First-principles data

Compound & Symmetry & System & Method & Mean atomic volume [Å^3/atom] \\
\hline
Mg3Zn5S7Se & P3m1 & +2% biaxial strain in the (11-20) plane & PET-OMat-S (machine-learned potential) & 22 \\
Ba2NbSnO6 & P4/mmm, #123 & - & PBEsol & 14 \\
Ga5P3As2 & R3m & - & PBE & 22 \\
Pb2GeSe3 & P3m1, #156 & P3m1 ordered phase, 17% dissimilar pairs & PET-MAD-S 1.6 (machine-learned potential) & 27 \\